At the Boltzmann equation in r²SCAN+rVV10 level, Ca2In2SeS4 (P-3m1) shows a proportion of κL due to wave-like phonon tunnelling at 300 K (Boltzmann equation, r2SCAN) of 1.98 %, a lattice thermal conductivity anisotropy κ_max/κ_min at 300 K (dispersion-corrected r2SCAN) of 4.89, a lowest principal lattice thermal conductivity at 300 K from the phonon Boltzmann equation with r2SCAN force constants of 2.03 W/m-K, an average frequency-normalised phonon broadening at 300 K from r2SCAN including dispersion interactions of 1.4 % and an average κL at 300 K (BTE, r2SCAN) of 7.31 W/m-K. According to G0W0 from r²SCAN, AgInGeSe4 (I-4) has an n-type Fermi surface complexity factor Nv*K* from G0W0 of 0.9, a me* (G0W0, lightest direction) of 0.15 m_0, a maximum eigenvalue of the G0W0 electron effective mass tensor of 0.18 m_0, an assured Fermi surface complexity factor for electrons from G0W0 of 0.9 and an assured electron density-of-states effective mass (G0W0) of 0.16 m_0. According to DFT-r2SCAN, the (102) surface of Cu2AlSi2 (P4/nmm) has a work function Φ of 4.62 eV. According to DFT-r2SCAN, SrCuScTe3 (Cmcm) has a formation energy per atom of -1.30 eV/atom.